First-principles data

1. GeS2 (P42/nmc): DFT (PBE) net moment 0.00 μB per atom
2. AlCl7Cr2Se (Cm), double counting: following, kelvin: 600: PBEsol+DMFT at 600 K magnetic ions' share of the states at the poorer edge of the gap by DMFT, taken as 0 if there is no gap or a wide band sets it 62 %, mean lasting moment of the Cr atoms by DMFT 3.1 μB